We ran transition-state theory on rev-vdW-DF2//r²SCAN+rVV10 on the reaction O-H* + Ru(tmm)(CO)3 → O-Ru(CO)3(tmm·H)* (Ru(tmm)(CO)3 = tricarbonyl(trimethylenemethane)ruthenium) at a full inhibitor layer of butanethiol (bound by BuSH + OH* → C4H9S* + H2O; 3.1 per nm²), less one molecule per cell, on amorphous Ta$_2$O$_5$ with 4.7×10¹⁴ OH/cm² (1.27 nm² cell, gas at 10 Pa) (remark: not checked against measurements; an unconfirmed saddle; one patch of a glass that a learned potential made; the product can fall back, so it assumes a further step that takes 1 s; the slab has a lower form; with estimated vibrations) and found that its log10 of the net rate per site in s⁻¹ at 150 °C, ignoring competing reactions is -6.6, its log10 of the net rate per site in s⁻¹ at 250 °C, ignoring competing reactions is -8.1 and its log10 of the net rate per site in s⁻¹ at 350 °C, ignoring competing reactions is -9.0. When a PKA on the C sublattice of C (Fd$\bar{3}$m) (bonded to 4 C, 184-atom cell at 0 K, kicked about 3° off [100], 52° from pointing at a bonded neighbour, on a line that passes 0.2 Å from the C atom 3.5 Å ahead, one trajectory after a recoil of 32.6 eV) is calculated with r²SCAN molecular dynamics, the PE at 23.96 fs, referenced to the perfect lattice is 29.26 eV, the PE at 37.95 fs, referenced to the perfect lattice is 27.74 eV, the PE at 53.38 fs, referenced to the perfect lattice is 25.30 eV, the PE at 80.5 fs, referenced to the perfect lattice is 24.54 eV and the PE at 121.67 fs, referenced to the perfect lattice is 23.88 eV.